First-principles data

Stillinger-Weber (force field) gives ordered Hg0.2Zn0.8S (I-4m2, #119) a modulus of rigidity (Hill average) of 20.71 GPa, an aggregate Young's modulus Y (VRH) of 56.88 GPa, a c11 of 104.0 GPa, a c12 of 55.29 GPa, a c13 of 62.92 GPa and a c33 of 102.2 GPa.
PBEsol gives In2Ga2AlAs5 (Imm2, #44) (biaxial ε∥ = +2.4%, (001) plane) a cell volume per atom of 25.4 Å³/atom.